Simulation summary

crystal & space group & method & ordinary-ray index of refraction at a wavelength of 589 nm & refractive index n in the crystallographic c direction at λ = 589 nm \\
\hline
tetragonal cesium manganese phosphide (CsMnP) & P4/nmm, tetragonal & r2SCAN+rVV10 shifted to the HSE06 gap & 3.38 & 3.11 \\